First-principles data

HfZr2GeO8 (space group I-42m)
functional: r2SCAN+D3(BJ)
static ε_r: 21.9

Zn2HfO4 (space group Cmmm)
functional: r2SCAN+D3(BJ)-ATM
static ε_r: 23.3

ordered Cd0.25Zn0.75S (space group Amm2), (001) in-plane biaxial strain of +1.6%
functional: DFT-PBEsol
static ε_r: 9.5

magnesium hexafluorozirconate (MgZrF6) (space group C2/m)
functional: DFT-PBEsol
static ε_r: 5.6

RbPtO6Br (space group P312)
functional: DFT-r2SCAN
static ε_r: 8.0

Sn3Pb5O12 (space group P1)
functional: DFT-PBEsol
remark: doubtful
static ε_r: 27.2

silver aluminate (AgAlO2) (space group P63/mmc), +1% [0001] uniaxial strain
functional: DFT-r2SCAN
static ε_r: 10.2

BeMg3SeTeS2 (space group Cm), -1.6% [010] uniaxial strain
functional: DFT-PBEsol
static ε_r: 7.7

Sr4SbPBr2 (space group I-4m2), under 2 GPa pressure
functional: DFT-r2SCAN
static ε_r: 12.0

rocksalt magnesium selenide (space group Fm-3m)
functional: DFT-PBEsol
static ε_r: 17.5

Al4ZrSiO10 (space group Amm2)
functional: r2SCAN+D3(BJ)
static ε_r: 19.9

potassium metagallate (KGaO2) (space group P63/mmc)
functional: DFT-PBEsol
static ε_r: 11.8

CaAl2Se4 (space group I422)
functional: DFT-PBEsol
static ε_r: 13.8

CsLi2BiBr6 (space group R-3), (10-10) in-plane biaxial strain of -1%
functional: DFT-r2SCAN
static ε_r: 9.3

SrHOI (space group P63mc)
functional: r2SCAN+D3(BJ)
static ε_r: 6.7

Ag2GaBSSe3 (space group P1)
functional: DFT-PBEsol
remark: doubtful
static ε_r: 11.8